Calculated properties

- ZrTa₃S₈ [#51]: DFT (r2SCAN) width of the transparency window above the lowest plasmon 0.00 eV, hyperbolic bandwidth 0.00 eV, C*_ab 6, lightness L* 55, a* (CIE 1976 L*a*b*) 1, CIE b* -6
- MgCd₂Sb₂ [#137]: r²SCAN+rVV10 cell volume per atom 29.9 Å³ per atom
- GaBCH3F3 [P-3m1]: hybrid DFT (HSE06) theoretical energy band gap 5.99 eV
- (102) InBP₂ surface [#122]: r²SCAN+rVV10 γ_surf 1.03 J m-2
- Mo₃GeB₄ [#187]: DFT (r2SCAN) formation enthalpy -0.31 eV/atom
- TiRuTe [#216]: DFT (r2SCAN) net magnetization 0.00 μ_B/atom
- KGeH₃ (potassium germyl) [#62]: DFT (r2SCAN) theoretical density 2.28 g/cm3, decomposition energy ΔE_d (compound minus competing phases) -31 meV/atom, cohesive energy per atom 2.53 eV/atom
- LaAgO₂ [#194]: DFT (r2SCAN) formation enthalpy -2.37 eV/atom
- Cs₂AuH₂I [#123]: r²SCAN+rVV10 formation enthalpy -0.78 eV/atom
- delafossite CuCoO₂, temperature: 300, mass of: Cu, mass: 6.9: Boltzmann equation in r²SCAN+U+rVV10, with Cu's mass set to 6.9 coherence fraction κ_C/κ_L at 300 K (r2SCAN+U, BTE, one element's mass changed) 0.00 %, four-phonon scattering fraction for heat-carrying phonons at 300 K (BTE, r2SCAN+U, one element's mass changed) 8.0 %, κ-weighted median phonon MFP at 300 K with mass substitution on one element (Boltzmann transport, r2SCAN with Hubbard U) 170.1 nm, lattice thermal conductivity along the a axis at 300 K from the Boltzmann transport equation using r²SCAN+U, with the mass of one element altered 137.39 W/m·K, r2SCAN+U phonon thermal conductivity in the b direction at 300 K from the Boltzmann transport equation with one element's atomic mass changed 137.39 W/m·K, κ_ph ∥ c (300 K, phonon BTE, r2SCAN+U, mass of one atomic species changed) 108.65 W/m·K
- Ir₃Ga₃P₄ [#229]: DFT (r2SCAN) net magnetization 0.00 μ_B/atom
- Li₂La₂Pr₄Ga [#107]: DFT (r2SCAN) theoretical density 5.38 g/cm3, decomposition energy ΔE_d (compound minus competing phases) 44 meV/atom, total density of states (TDOS) at E_F 0.75 per eV per atom
- PtAg2H2 [Cmcm]: r²SCAN+D4 formation enthalpy 0.00 eV/atom
- CoAlB₂O₆ [#148], temperature: 300: Boltzmann equation in PET-MAD, on a structure that the potential relaxed and DFT didn't average phonon thermal conductivity at 300 K from Boltzmann transport with an ML potential 46.74 W/m·K, lattice thermal conductivity along the most conductive direction at 300 K from the Boltzmann transport equation with a machine-learned potential 50.08 W/m·K, min. principal κ_L (300 K, BTE, MLIP) 40.04 W/m·K, ratio of κ_L along the most conductive direction to that along the least conductive at 300 K (Boltzmann transport, ML interatomic potential) 1.25, isotropic average of κ_l at 300 K in the absence of isotopic disorder (MLFF-based Boltzmann transport calculation) 47.19 W/m·K, mean frequency-normalised phonon linewidth at 300 K from MLIP-based Boltzmann transport 0.51 %
- Zn₂GaGeI₃ [#25]: r²SCAN, without spin-orbit coupling effective mass of electrons 0.21 mₑ
- Mn₄FeS₅ [#129]: DFT (r2SCAN) maximum on-site magnetic moment 4.29 μ_B, saturation magnetization 0.00 T, magnitude of the spin polarisation of the Fermi-level density of states 0.00 %